Computed values

W2MoSe3STe2 in P1, P1 order with 46% unlike pairs / rev-vdW-DF2 / electron effective mass: 0.59 mₑ
CsLiTeBr4Cl2 in C2 / PBEsol / electron effective mass: 1.47 mₑ
CS2 in P42/mnm / LDA / electron effective mass: 0.80 mₑ
LaInSeTe in R3m / WC / electron effective mass: 0.87 mₑ